Computed values

barium hafnium oxide BaHfO2 [R3m, No. 160] | PBE (remark: doubtful) | density of states N(E) averaged over approximately EF ± 0.2 eV 0.214 states/eV per atom